Calculated properties

Mo in Im-3m, Ni-C pair (Ni on Mo's site and interstitial C), 108-site supercell / RPBE on rescaled r²SCAN geometries (remark: not checked against measurements; the interaction reaches far, so further shells and periodic images may matter; only an order of magnitude, with no vibrational entropy) / log₁₀ Keq for the pairing reaction X + Y ⇌ XY at 100 °C (dilute limit, concentrations normalized per host atom) 13.4 / log₁₀ Keq for the pairing reaction X + Y ⇌ XY at 400 °C (dilute limit, concentrations normalized per host atom) 7.6
Ru in P63/mmc, Mo-H pair (Mo on Ru's site and interstitial H), 96-site supercell / r2SCAN meta-GGA (remark: not checked against measurements; only an order of magnitude, with no vibrational entropy) / log₁₀ Keq for the pairing reaction X + Y ⇌ XY at 100 °C (dilute limit, concentrations normalized per host atom) 1.7 / log₁₀ Keq for the pairing reaction X + Y ⇌ XY at 400 °C (dilute limit, concentrations normalized per host atom) 1.6
copper in Fm-3m, Ni-C pair (Ni on Cu's site and interstitial C), supercell with 108 lattice sites / PBEsol on rescaled r²SCAN geometries (remark: not checked against measurements; only an order of magnitude, with no vibrational entropy) / log₁₀ Keq for the pairing reaction X + Y ⇌ XY at 100 °C (dilute limit, concentrations normalized per host atom) 7.6 / log₁₀ Keq for the pairing reaction X + Y ⇌ XY at 400 °C (dilute limit, concentrations normalized per host atom) 4.6